Computed values

| formula | space group | case | method | remark | result | experiment |
|---|---|---|---|---|---|---|
| zinc-blende BePo | F-43m | (110) surface, 10.3 Å film | DFT-PBEsol | - | calculated band gap 1.10 eV | - |
| inverse trirutile Cr₂WO₆(100) surface | P4₂/mnm, No. 136 | d_slab = 4.6 Å | DFT-r2SCAN | not the ground state | calculated band gap 0.64 eV | - |
| tetragonal ordered Mg₀.₂₅Zn₀.₅Hg₀.₂₅Te | I4̄, No. 82 | - | DFT-PBEsol | - | elastic Debye temperature 183.5 K | - |
| orthorhombic GeCu₂O₄ | Fddd, No. 70 | P substituting for Ge (P_Ge), 1-in-4 replacement | DFT (LDA) | not the ground state | density of states within about 0.4 eV of the Fermi level 0.545 states/eV per atom; net spin moment of the cell 0.007 μB; largest spin moment on one atom 0.001 μB | - |
| monoclinic LiTiSi₂O₆ | C2/c, No. 15 | - | r2SCAN+D3(BJ) | - | energy of formation -3.00 eV per atom | - |
| tetragonal HfTiGe | P4/nmm, No. 129 | Zr substituting for Hf (Zr_Hf), 1-in-8 replacement | r2SCAN+SOC | - | substitution energy -0.22 eV | - |
| MoFe4 | P-1 | - | DFT-r2SCAN | doubtful | net moment 1.79 μB per atom | - |
| tetragonal Cs₂ZnF₅ | P4/mmm, No. 123 | neutral H interstitial (Hᵢ), 32-atom supercell, referenced to the pure elements | r2SCAN+SOC | - | defect formation energy -3.13 eV | - |
| NbNi2Al3 | P4/mmm | (110) surface, 6.0 Å film | DFT-r2SCAN | - | surface energy 1.92 J/m² | - |
| tetragonal MgBeSnPbP₄ | I4̄, No. 82 | - | SevenNet-0 (machine-learned potential) | - | elastic constant C44 19.29 GPa; highest zone-centre vibration of the computed cell 492.2 cm⁻¹; energy of mixing from MgBeSn2P4 and MgBePb2P4 in the I-4 structure 18.18 meV/atom; Poisson's ratio (Hill average) 0.384; longitudinal speed of sound in a polycrystal 4.240 km/s; transverse speed of sound in a polycrystal 1.839 km/s | - |
| RhAuGa3 | C2/m | (110) surface, 13.1 Å film | DFT-r2SCAN | - | mean distance to the nearest neighbour 2.509 Å; distance between the film's outermost nuclei 11.39 Å; shortest distance between two atoms 2.459 Å | - |
| rhombohedral InGa₆P₅As₂ | R3m, No. 160 | neutral vacant P site (Va_P) (site 5 of 5), 42-atom supercell, referenced to the pure elements | DFT-r2SCAN | - | defect formation energy 3.96 eV | - |
| Sc4Ru3Co | I4/mmm | (100) surface, 4.4 Å film | DFT-HSE06 | - | net moment 0.21 μB per atom | - |
| trigonal Sc₃ZrGe₂C₂ | P3m1, No. 156 | Hf substituting for Sc (Hf_Sc) (site 1 of 3), 1-in-12 replacement | r2SCAN+SOC | doubtful: it includes the strain energy of another functional's geometry | substitution energy -0.42 eV | - |
| monoclinic ScTi₃Co₄Ni₄ | Cm, No. 8 | - | SOGGA | doubtful: it includes the strain energy of another functional's geometry | energy of formation -0.34 eV per atom | - |
| padmaite (PdBiSe) | - | - | DFT (LDA) | - | calculated band gap 0.00 eV | band gap 0 eV (a metal, no gap) |